Computed values

According to vdW-DF2, Reuss's bound, as under hydrostatic pressure, CdSb (space group Pbca, no. 61) has a K0 of 24 GPa.